First-principles data

C8H10K2N2Zn (C2/c) by r²SCAN+rVV10 → vibrational free energy at 50 K 176 meV/atom, vibrational free energy at 100 K 174 meV/atom, vibrational free energy at 200 K 163 meV/atom, vibrational free energy at 298 K 146 meV/atom, vibrational free energy at 600 K 67 meV/atom, vibrational free energy at 1000 K -81 meV/atom
Ho6WO12 (R-3) by r²SCAN → vibrational free energy at 50 K 61 meV/atom, vibrational free energy at 100 K 59 meV/atom, vibrational free energy at 200 K 48 meV/atom, vibrational free energy at 298 K 29 meV/atom, vibrational free energy at 600 K -65 meV/atom, vibrational free energy at 1000 K -246 meV/atom
Au2Ga2Se3S (C2) by r²SCAN → vibrational free energy at 50 K 26 meV/atom, vibrational free energy at 100 K 19 meV/atom, vibrational free energy at 200 K -7 meV/atom, vibrational free energy at 298 K -44 meV/atom, vibrational free energy at 600 K -200 meV/atom, vibrational free energy at 1000 K -466 meV/atom
Ca7H12Cl2 (P-6) by r²SCAN → vibrational free energy at 50 K 109 meV/atom, vibrational free energy at 100 K 108 meV/atom, vibrational free energy at 200 K 101 meV/atom, vibrational free energy at 298 K 89 meV/atom, vibrational free energy at 600 K 24 meV/atom, vibrational free energy at 1000 K -110 meV/atom
B2 SmTl by r²SCAN → vibrational free energy at 50 K 11 meV/atom, vibrational free energy at 100 K 0.0 meV/atom, vibrational free energy at 200 K -37 meV/atom, vibrational free energy at 298 K -87 meV/atom, vibrational free energy at 600 K -285 meV/atom, vibrational free energy at 1000 K -607 meV/atom
ordered Ba0.5Sr0.5Te2 (P4/nbm) by r²SCAN+rVV10 → vibrational free energy at 50 K 15 meV/atom, vibrational free energy at 100 K 6 meV/atom, vibrational free energy at 200 K -26 meV/atom, vibrational free energy at 298 K -71 meV/atom, vibrational free energy at 600 K -252 meV/atom, vibrational free energy at 1000 K -552 meV/atom
farringtonite-type Co3(PO4)2 by r²SCAN+U → vibrational free energy at 50 K 86 meV/atom, vibrational free energy at 100 K 85 meV/atom, vibrational free energy at 200 K 76 meV/atom, vibrational free energy at 298 K 62 meV/atom, vibrational free energy at 600 K -15 meV/atom, vibrational free energy at 1000 K -169 meV/atom
Nb(S2)(P2S6) (Cmce) by r²SCAN+rVV10 → vibrational free energy at 50 K 52 meV/atom, vibrational free energy at 100 K 49 meV/atom, vibrational free energy at 200 K 36 meV/atom, vibrational free energy at 298 K 13 meV/atom, vibrational free energy at 600 K -94 meV/atom, vibrational free energy at 1000 K -292 meV/atom
Rb2Hg2PdBr8 (C2/m) by r²SCAN+rVV10 → vibrational free energy at 50 K 15 meV/atom, vibrational free energy at 100 K 5 meV/atom, vibrational free energy at 200 K -30 meV/atom, vibrational free energy at 298 K -77 meV/atom, vibrational free energy at 600 K -266 meV/atom, vibrational free energy at 1000 K -575 meV/atom
Sr3Ga2As4 (C2/c) by r²SCAN+rVV10 → vibrational free energy at 50 K 25 meV/atom, vibrational free energy at 100 K 20 meV/atom, vibrational free energy at 200 K -3 meV/atom, vibrational free energy at 298 K -38 meV/atom, vibrational free energy at 600 K -187 meV/atom, vibrational free energy at 1000 K -445 meV/atom
PdS2 (C2/m) by r²SCAN+rVV10 → vibrational free energy at 50 K 42 meV/atom, vibrational free energy at 100 K 39 meV/atom, vibrational free energy at 200 K 24 meV/atom, vibrational free energy at 298 K -1 meV/atom, vibrational free energy at 600 K -117 meV/atom, vibrational free energy at 1000 K -330 meV/atom
ZnMnGeO4 (Pnma) by r²SCAN+U → vibrational free energy at 50 K 64 meV/atom, vibrational free energy at 100 K 62 meV/atom, vibrational free energy at 200 K 52 meV/atom, vibrational free energy at 298 K 34 meV/atom, vibrational free energy at 600 K -57 meV/atom, vibrational free energy at 1000 K -233 meV/atom
Bi3(TeO6)(BO3) (P63) by r²SCAN → vibrational free energy at 50 K 70 meV/atom, vibrational free energy at 100 K 67 meV/atom, vibrational free energy at 200 K 55 meV/atom, vibrational free energy at 298 K 36 meV/atom, vibrational free energy at 600 K -59 meV/atom, vibrational free energy at 1000 K -239 meV/atom
Ni2Ge3O8 (C2/m) by r²SCAN+U → vibrational free energy at 50 K 77 meV/atom, vibrational free energy at 100 K 76 meV/atom, vibrational free energy at 200 K 70 meV/atom, vibrational free energy at 298 K 57 meV/atom, vibrational free energy at 600 K -16 meV/atom, vibrational free energy at 1000 K -166 meV/atom
Ag2SiTe3 (Cmc21) by r²SCAN+rVV10 → vibrational free energy at 50 K 22 meV/atom, vibrational free energy at 100 K 14 meV/atom, vibrational free energy at 200 K -16 meV/atom, vibrational free energy at 298 K -57 meV/atom, vibrational free energy at 600 K -226 meV/atom, vibrational free energy at 1000 K -511 meV/atom
V4SiSe8 (F-43m) by r²SCAN → vibrational free energy at 50 K 34 meV/atom, vibrational free energy at 100 K 31 meV/atom, vibrational free energy at 200 K 14 meV/atom, vibrational free energy at 298 K -14 meV/atom, vibrational free energy at 600 K -142 meV/atom, vibrational free energy at 1000 K -370 meV/atom
CaO (P63/mmc) by r²SCAN → vibrational free energy at 50 K 55 meV/atom, vibrational free energy at 100 K 54 meV/atom, vibrational free energy at 200 K 46 meV/atom, vibrational free energy at 298 K 29 meV/atom, vibrational free energy at 600 K -60 meV/atom, vibrational free energy at 1000 K -236 meV/atom
Li2CoSiO4 (Pna21) by r²SCAN+U → vibrational free energy at 50 K 84 meV/atom, vibrational free energy at 100 K 83 meV/atom, vibrational free energy at 200 K 77 meV/atom, vibrational free energy at 298 K 65 meV/atom, vibrational free energy at 600 K -4 meV/atom, vibrational free energy at 1000 K -149 meV/atom
MgIn2SnAs4 (I-42m) by r²SCAN+rVV10 → vibrational free energy at 50 K 29 meV/atom, vibrational free energy at 100 K 24 meV/atom, vibrational free energy at 200 K 2 meV/atom, vibrational free energy at 298 K -30 meV/atom, vibrational free energy at 600 K -173 meV/atom, vibrational free energy at 1000 K -422 meV/atom
clinoenstatite (MgSiO3) (P21/c) by r²SCAN → vibrational free energy at 50 K 93 meV/atom, vibrational free energy at 100 K 92 meV/atom, vibrational free energy at 200 K 88 meV/atom, vibrational free energy at 298 K 77 meV/atom, vibrational free energy at 600 K 14 meV/atom, vibrational free energy at 1000 K -121 meV/atom
SrCuO2(O2) (P-1) by r²SCAN → vibrational free energy at 50 K 65 meV/atom, vibrational free energy at 100 K 63 meV/atom, vibrational free energy at 200 K 51 meV/atom, vibrational free energy at 298 K 32 meV/atom, vibrational free energy at 600 K -63 meV/atom, vibrational free energy at 1000 K -244 meV/atom
Li2MgBr4 (Cmmm) by r²SCAN → vibrational free energy at 50 K 26 meV/atom, vibrational free energy at 100 K 21 meV/atom, vibrational free energy at 200 K -1 meV/atom, vibrational free energy at 298 K -35 meV/atom, vibrational free energy at 600 K -182 meV/atom, vibrational free energy at 1000 K -437 meV/atom
Ba2CaP2 (P21/c) by r²SCAN+rVV10 → vibrational free energy at 50 K 26 meV/atom, vibrational free energy at 100 K 20 meV/atom, vibrational free energy at 200 K -4 meV/atom, vibrational free energy at 298 K -39 meV/atom, vibrational free energy at 600 K -190 meV/atom, vibrational free energy at 1000 K -449 meV/atom
Sr2GeAsN (P21/m) by r²SCAN → vibrational free energy at 50 K 34 meV/atom, vibrational free energy at 100 K 30 meV/atom, vibrational free energy at 200 K 10 meV/atom, vibrational free energy at 298 K -21 meV/atom, vibrational free energy at 600 K -157 meV/atom, vibrational free energy at 1000 K -396 meV/atom